DFT results

When Cu on Al's site in rhombohedral LaAlO3 in R-3c (in its lowest form at each charge) is calculated with DD-r²SCAN (remark: rough, as the host's stress is far from linear; the supercell may bias an open shell's anisotropy; not checked against measurements), the slope of defect formation energy vs. (001) biaxial tensile strain, charge state -1, Fermi level at VBM is -181 meV/%, the strain derivative of the defect formation energy for uniaxial stress along [100] (tensile strain positive), charge state -1, E_F at the VBM, minimum over defect orientations is -53 meV/% and the strain coefficient of the formation energy (tension positive) for uniaxial loading along [100] with free lateral relaxation, most positive over orientations, charge -1, Fermi level at E_V is -35 meV/%.
We ran DD-r²SCAN on substitutional platinum on the silicon site in alpha-quartz silicon(IV) oxide (in its lowest form at each charge) (remark: the spin is unsure; the supercell may bias an open shell's anisotropy; not checked against measurements) and found that its slope of defect formation energy vs. (001) biaxial tensile strain, charge state +1, Fermi level at VBM is 75 meV/%, its strain derivative of the defect formation energy for uniaxial stress along [100] (tensile strain positive), charge state +1, E_F at the VBM, minimum over defect orientations is -6 meV/% and its strain coefficient of the formation energy (tension positive) for uniaxial loading along [100] with free lateral relaxation, most positive over orientations, charge +1, Fermi level at E_V is 53 meV/%.
When substitutional nitrogen on the oxygen site in bixbyite scandium sesquioxide (in its lowest form at each charge) is calculated with HSE06 hybrid DFT (remark: the supercell may bias an open shell's anisotropy; not checked against measurements), the min. slope of formation energy vs. (001) biaxial tensile strain across orientational variants of the defect, q = +2, E_F = VBM is -138 meV/%, the max. slope of formation energy vs. (001) biaxial tensile strain across orientational variants of the defect, q = +2, E_F = VBM is 47 meV/%, the strain derivative of the defect formation energy for uniaxial stress along [110] (tensile strain positive), charge state +2, E_F at the VBM, minimum over defect orientations is -65 meV/% and the strain coefficient of the formation energy (tension positive) for uniaxial loading along [110] with free lateral relaxation, most positive over orientations, charge +2, Fermi level at E_V is 53 meV/%.
When substitutional niobium on the magnesium site in rock salt magnesium monoxide (in its lowest form at each charge) is calculated with HSE06 hybrid DFT (remark: the supercell may bias an open shell's anisotropy; not checked against measurements), the min. slope of formation energy vs. (001) biaxial tensile strain across orientational variants of the defect, q = +1, E_F = VBM is -106 meV/%, the max. slope of formation energy vs. (001) biaxial tensile strain across orientational variants of the defect, q = +1, E_F = VBM is -69 meV/%, the strain derivative of the defect formation energy for uniaxial stress along [110] (tensile strain positive), charge state +1, E_F at the VBM, minimum over defect orientations is -51 meV/% and the strain coefficient of the formation energy (tension positive) for uniaxial loading along [110] with free lateral relaxation, most positive over orientations, charge +1, Fermi level at E_V is -33 meV/%.